We ran r2SCAN on FePtMn2Ni4 (Amm2, No. 38) (remark: doubtful: it includes the strain energy of another functional's geometry) and found that its energy of mixing from FePtNi6 and FePtMn6 in the P-6m2 structure is -298.2 meV/atom.
We ran WC on Ba2Au3(11-20) (R-3m, No. 166) (11.9 Å thick) and found that its work function is 2.85 eV.